- InGaZnO4 [P2/m], Li on Zn's site next to a vacancy of In, with its cations ordered, on the In site with 6 O neighbours at a mean 2.19 Å, net spin 2 μB at charge 0 and 1 μB at charge -1: HISS (remark: the same atoms are lower as another defect; this method missed its lab check) transition level above valence band (0/-1) 1.62 eV, transition level below conduction band (0/-1) 2.42 eV
- A-type La$_{2}$O$_{3}$, interstitial hydrogen atom (H$_\text{i}$), M$_{tot}$ = 1 μ_B at q = 0, M$_{tot}$ = 0 μ_B at q = -1, metastable state at q = 0: DD-r2SCAN (remark: one charge is never the lowest (negative U)) transition level above valence band (0/-1) 2.22 eV, transition level below conduction band (0/-1) 3.81 eV